DFT results

wurtzite AlN with As on 4.17% of the anion sites, stress-free, Al48N46As2 cell
functional: LDA
stiffened longitudinal acoustic velocity along c: 10.68 km/s

interstitial O near the interface of amorphous HfO2 on amorphous InGaZnO4, 0.5 Å into the amorphous HfO2 from interface 1, bonded to 1 O + 1 Zn at charge +2, bonded to 1 Hf + 1 In + 1 Zn at charge -2
functional: HISS
remark: one site in one model; its depth differs with its charge; the same calculation in HSE06 missed its lab check
+1/0 CTL referenced to the VBM of amorphous InGaZnO4: 1.65 eV

N-doped tetragonal (P42/nmc) ZrO2 with N on 6.25% of anion sites and charge-compensating O vacancies on 3.12% of O sites, Zr32O58N4 supercell, zero stress
functional: r2SCAN
remark: the same calculation in r2SCAN+rVV10 missed its lab check; the polar phase is strongly distorted; a more distorted form of the stress-free polar phase is lower
total energy relative to the ferroelectric orthorhombic phase (Pca21): -17.1 meV per formula unit

dissociation of adsorbed COOH into adsorbed CO2 and H on O-precovered Mo(110) (10.7 O atoms per nm²), in-plane cell area 1.12 nm²
functional: optB88-vdW//rev-vdW-DF2
remark: not checked against measurements; the layer rearranges into a lower form than its reference; the layer has a lower arrangement that the search missed
ΔE_r (each adsorbed species calculated separately): 0.48 eV

cubic ZnS in F-43m, cubic, interstitial Frank partial, partial with b = 1/3⟨111⟩ bounding a (111) stacking fault, ξ ∥ ⟨110⟩, lowest-energy core of those found, dipole supercell with cores 19 Å apart
functional: r2SCAN
remark: not checked against measurements
lower end of the bond-angle range at the S core: 88 °
maximum bond angle at the S core: 128 °
lower bound of the signed atomic volume change (Voronoi, vs. bulk) at the sulfur core: -9.9 %
maximum change in atomic Voronoi volume relative to bulk at the S core: 9.3 %

SiBCN glass (H atomic fraction 8%, model stoichiometry Si28B24N54C8H10), reaction Si-N + H2O → Si-OH + H-N of one molecule with one Si-N bond, at one 1.81 Å bond picked for a low product, with the attacked Si bonded to 4 N, and the leaving N to 2 B and 1 Si at angles of 98° and 110° to the bond
functional: PBE0-D3(BJ) on r2SCAN+rVV10 geometries
remark: the glass is a bond-switching model; this glass's gap and easiest reactions may be those of defects
calculated E_LUMO − E_HOMO at Γ for the starting cell without the molecule: 3.82 eV

gaseous MoCl5(NHMe)⁺, doublet, cation of: pentachloro(methylamido)molybdenum
functional: ωB97X-D3(BJ)
remark: the ion is at best metastable
Mo Hirshfeld charge: 0.77 e
lowest net atomic charge on Cl from Hirshfeld population analysis: -0.04 e
highest Hirshfeld charge on any Cl atom: 0.05 e
Hirshfeld charge on the methylamido ligand: 0.29 e
Hirshfeld spin density on Mo: -0.02
lowest Hirshfeld spin population (N_α − N_β) on one Cl atom: -0.02

H2 adsorbed on CH3-precovered Ru(0001) with 6.9 CH3 per nm², in-plane cell area 1.02 nm²
functional: RPBE//rev-vdW-DF2
remark: the same calculation in rev-vdW-DF2 missed its lab check on clean surfaces; it may split as it lands
change in adsorbate binding energy from the clean surface (positive = weakened, negative = strengthened): 0.18 eV

tetragonal Mo5Si3 in I4/mcm, tetragonal, native silicon interstitial (Si_i)
functional: PBEsol + transition-state theory with r2SCAN vibrations
remark: the same calculation in r2SCAN missed its lab check on diffusion in compounds
log₁₀(D_d / cm² s⁻¹) of the defect itself at 300 °C, perpendicular to the c axis: -12.9

elementary step C2H5* + O* → C2H4* + OH* on Rh(111)
functional: RPBE//rev-vdW-DF2
transition-state energy relative to the separately adsorbed reactants: 1.26 eV

amorphous InGaZnO4 (cooled at 270 K/ps), Ga atom (bonded to 4 O; 2.96 Å from the defect) at interstitial H (charge -1; as a hydroxyl; nearest metals Ga at 2.5 Å, Ga at 2.6 Å, Zn at 2.6 Å, Ga at 2.8 Å and Zn at 2.9 Å)
functional: r2SCAN
remark: such values missed their lab check; a learned potential made the glass; it may ionize in a larger cell; metals trap two of the electrons, and in HSE06 such forms are almost never as stable as charge +1
⁷¹Ga quadrupolar coupling constant C_Q: 16.7 MHz
asymmetry parameter η of the electric field gradient tensor: 0.56

near-interface W_Ga in an a-HfO2/a-InGa3Zn2O8 stack, distance from interface 1 into the amorphous InGa3Zn2O8: 5.8 Å
functional: TASK
remark: one site in one model; the glass itself may hold the carrier; includes a wider rearrangement of the stack; the same calculation in HSE06 missed its lab check
+3/+2 CTL referenced to the VBM of amorphous InGa3Zn2O8: 2.36 eV

reaction [LaF3(H2O)5](aq) ⇌ [LaF3(OH)(H2O)3]⁻(aq) + H2O + H⁺(aq)
functional: ωB97M-V/SMD//B3LYP-D4 with 12 explicit outer waters
remark: this method missed its lab check; the method's mean absolute error on like measurements is 1.6 log units
acidity constant pK_a at 25 °C: 14.3
standard Gibbs free energy change for the reaction at 25 °C: 81.6 kJ/mol

orthorhombic Si2ON2 in Cmc21, orthorhombic, ruthenium at an interstitial site (Ru_i), at the chemical-potential limit giving the lowest formation energy, Δμ(Ru) = 0 eV (elemental reference)
functional: r2SCAN with HSE06 band edges
remark: a lower state may be missing; not checked against measurements
E_f(q = +1, E_F = E_VBM): 2.12 eV
E_f(q = 0, E_F = E_VBM): 5.55 eV
E_f(q = -1, E_F = E_VBM): 9.57 eV
E_f(q = -2, E_F = E_VBM): 13.85 eV
defect formation energy E^f for a mid-gap Fermi level: 5.42 eV

gas-phase reaction of Al(CH3)3 with HN(CH3)2 to form Al(N(CH3)2)(CH3)2 by proton transfer and CH4 elimination
functional: PBE0-D3(BJ)//ωB97X-D3(BJ)
remark: the same calculation in ωB97M-V missed its lab check on activation energies
activation enthalpy ΔH‡ at 298 K for the singlet pathway from isolated reactants: -4.1 kJ/mol

MgO, iron at an interstitial site (Fe_i), defect charge +2, spin magnetic moment 4 μ_B
functional: r2SCAN
remark: rough, as an atom is too loosely held to be harmonic
minimum principal value of the onsite force-constant tensor Φ_ii of the iron atom: 11.5 eV/Å²
intermediate principal on-site spring constant k_mid of iron: 24.4 eV/Å²
on-site force constant of Fe along the stiffest direction: 42.9 eV/Å²

rock salt AlN with Ge on 6.25% of the cation sites and compensating vacancies on 2.08% of the cation sites, stress-free, one quasi-random Al44Ge3N48 cell
functional: r2SCAN
remark: not checked against measurements
cell parameter a: 4.048 angstrom

anatase TiO2 co-doped with 2 Al substituting for Ti and 2 interstitial Li per 8 formula units, most stable configuration found, cell and ions fully relaxed, P-4m2 symmetry
functional: DD-PBE0 on r2SCAN+rVV10 geometries
remark: not checked against measurements
calculated VBM–CBM gap: 3.49 eV

gas-phase dissociative electron attachment e⁻ + Ga(SiMe3)Cl2 → Ga(SiMe3)Cl⁻ + Cl
functional: PBE0-D3(BJ)//ωB97X-D3(BJ)
remark: not checked against measurements
thermodynamic energy threshold E_thr at 0 K: 2.64 eV

gas-phase dissociation ZnMe(GeH3)⁺ → Zn(GeH3)⁺ + CH3
functional: ωB97M-V//ωB97X-D3(BJ)
remark: not checked against measurements
D(0 K): 1.24 eV

3C-SiC in F-43m, Ni on C's site, charge +2, Ni relaxed off the site, like an interstitial beside a vacancy, no free-carrier scattering, 1e20 defects/cm³
functional: PBEsol (partly with r2SCAN force constants) + T-matrix and Boltzmann transport
remark: the same calculation in r2SCAN missed its lab check on dopants that give free carriers; the defect's scattering is probably a little low; from a small supercell, whose images affect the defect strongly
mode-averaged phonon-defect scattering rate at ν = 2 THz: 1.3 ns⁻¹
mode-averaged phonon-defect scattering rate at ν = 3 THz: 36 ns⁻¹
mode-averaged phonon-defect scattering rate at ν = 4 THz: 100 ns⁻¹
mode-averaged phonon-defect scattering rate at ν = 6 THz: 210 ns⁻¹
mode-averaged phonon-defect scattering rate at ν = 8 THz: 160 ns⁻¹
mode-averaged phonon-defect scattering rate at ν = 12 THz: 160 ns⁻¹

amorphous In-Ga-Zn oxide (In:Ga:Zn = 2:2:1), O atom (bonded to 3 In; 2.81 Å from the defect) at interstitial H (charge -1; as a hydroxyl; nearest metals Ga at 2.7 Å, Zn at 2.7 Å, In at 2.9 Å, In at 2.9 Å and In at 3.1 Å)
functional: HSE06 on r2SCAN geometries
remark: such values missed their lab check; a learned potential made the glass; metals trap two of the electrons, and in HSE06 such forms are almost never as stable as charge +1
nuclear quadrupole coupling constant C_Q of ¹⁷O: 5.72 MHz

MnP-type NiSi(010) / 4 atomic planes of hcp Ti(0001) / bcc W(110) junction, layers named in order from the bottom, domain matching 3:12:13 in surface cells, strain within 2.9%, close-packed rows offset in azimuth by 13° then 0° relative to the preceding layer
functional: LDA + Landauer transport
remark: the same calculation in r2SCAN missed its lab check on sharp joins of pure metals; an idealized interface; its magnetic state is unsure
specific resistance: 4.14 fΩ m²
average interface reflection coefficient for electrons coming from the NiSi below: 70.1 %
⟨R⟩ for electrons impinging from the top W lead: 81.1 %
Landauer conductance per unit area: 0.1827 ×10¹⁵ S/m²

α-cristobalite SiO2(101) with 4.9 NH2 per nm², reaction N-H* + MoCl5 → N-MoCl4* + HCl, 1.63 nm² cell, gas at 10 Pa
functional: transition-state theory on optB88-vdW//r2SCAN+rVV10
remark: not checked against measurements; the adsorbed by-product has given its proton to another atom; the slab has a lower form; the surface is metastable, as it has a lower form
E_a,des of the gaseous product at 250 °C (Arrhenius): 0.70 eV
log10 of the rate coefficient for desorption of the gaseous product in s⁻¹ at 250 °C: 9.9

F⁻ attack on a GeF3-SiH3 cluster representing SiGe with Ge–Si bond rupture in aqueous medium, 3 additional explicit water molecules, 1 M etchant, associative mechanism
functional: r2SCAN-D4/SMD//B3LYP-D4
remark: this method missed its lab check; the change with temperature is unreliable; ωB97M-V's barriers for Ge and SiGe are far above those from measured etch rates
log10 k (Eyring, per bond, k in s⁻¹, 80 °C, 1 M etchant): -7.4

gaseous CoH⁺, cation of: cobalt monohydride
functional: ωB97M-V//ωB97X-D3(BJ)
spin degeneracy of the electronic ground state: 4

bare (0001)-oriented α-Al2O3 substrate, reaction HfCl3* → HfCl2* + Cl* (further dissociation; following HfCl4 → HfCl3* + Cl*; the grafted Hf is bonded to three O of the surface), A = 1.37 nm² per surface cell
functional: transition-state theory on r2SCAN+rVV10
remark: not checked against measurements; a lower path may exist
log₁₀ of the first-order rate constant for crossing the barrier from the start of the path, in s⁻¹, at 100 °C: -21.3
log₁₀ of the first-order rate constant for crossing the barrier from the start of the path, in s⁻¹, at 200 °C: -14.1
log₁₀ of the first-order rate constant for crossing the barrier from the start of the path, in s⁻¹, at 300 °C: -9.4
log₁₀ of the first-order rate constant for crossing the barrier from the start of the path, in s⁻¹, at 400 °C: -6.1

polar orthorhombic (Pca21) ZrO2 with Y on 6.25% of the cation sites and Nb on 6.25% of the cation sites, film orientation (001), biaxial strain 0%, one Zr28Y2Nb2O64 SQS, switching path: uniform, via Pbcm, oxygen through the cation planes
functional: r2SCAN+rVV10
remark: this method missed its lab check; real films switch at far lower fields
intrinsic coercive field from max. dE/dP along the path, forward switching: 13.7 MV/cm
intrinsic coercive field from the maximum slope of the switching path, backward: 13.7 MV/cm

NMe3 adsorbed on bare monoclinic WO3(001), coverage 0.92 per nm², intact
functional: r2SCAN+rVV10
Bader net charge on the adsorbed molecule or its fragments: 0.14 e
adsorption-induced vacuum level shift: -0.68 eV

polar orthorhombic (Pca21) HfO2 with Y on 3.12% of the cation sites and Ta on 3.12% of the cation sites, zero stress, single Hf30YTaO64 SQS, single domain, axis 1 ∥ long axis, axis 3 ∥ P (fluorite reference)
functional: HSE06
remark: not checked against measurements
piezoelectric stress coefficient e33: -1.32 C/m2
piezoelectric stress coefficient e31: -1.97 C/m2
piezoelectric stress coefficient e32: -1.43 C/m2
piezoelectric stress coefficient e15: -0.32 C/m2
piezoelectric stress coefficient e24: 0.55 C/m2

amorphous HfO2 surface with an F coverage of 6.7 nm⁻², reaction Hf* + 4 F* + 4 CH4(g) → Hf vacancy + Hf(CH3)4(g) + 4 HF(g) at a top Hf atom (originally bonded to 5 F and 1 O), surface area of 1.19 nm² per cell
functional: RPBE//r2SCAN+rVV10
remark: r2SCAN+rVV10 missed its lab check on which materials etch; one patch of a glass that a learned potential made; the surface is metastable, as it has a lower form
energy of the overall reaction per atom removed: 11.08 eV

gas-phase reaction As(NEt2)3 → AsH(NEt2)2 + EtN=CHMe
functional: ωB97M-V//PBE0-D3(BJ)
remark: not checked against measurements
ΔrH(298 K): 78.9 kJ/mol
ΔG (298 K, 1 bar): 18 kJ/mol
ΔG (500 K, 1 bar): -25 kJ/mol
ΔG (700 K, 1 bar): -68 kJ/mol